## Ti3Mo5 (#69)
r2SCAN results
phonon-limited resistivity at 300 K: 18 μΩ cm